First-principles data

MnFe3B4 (Pmm2)
functional: PET-OMat-S (machine-learned potential)
formation enthalpy: -0.41 eV per atom

CaSnSb2O8 (C2/m)
functional: PBEsol
remark: doubtful: it relaxed to a cell whose proportions differ from the given one's by over 8%
formation enthalpy: -1.85 eV per atom

ZrNi8 (I4/mmm)
functional: PET-OMat-S (machine-learned potential)
bulk modulus B0: 184 GPa

CrGa3 (I4/mmm), fixed CrAl3 cell
functional: r2SCAN
mean nearest-neighbour distance: 2.711 angstrom
Ga-site bond length averaged over the 12 nearest neighbours: 2.751 angstrom